Computed values

Fe$_2$Ga$_3$Al$_3$ (space group No. 10), Ge$_{\mathrm{Ga}}$ (site 2 of 3), 1 in 12
functional: PBE
cell length a: 6.271 Å
b: 6.526 Å
unit-cell parameter c: 6.244 Å
average bond length at the dopant site (2 nearest neighbors): 2.295 Å
ΔV$_{atom}$/V$_{atom}$: -0.071 %

LiLaSb$_2$ (space group No. 129), Ba$_{\mathrm{La}}$, 1 in 8
functional: PBEsol
cell length a: 4.363 Å
unit-cell parameter c: 10.93 Å
average bond length at the dopant site (12 nearest neighbors): 3.481 Å
ΔV$_{atom}$/V$_{atom}$: 1.388 %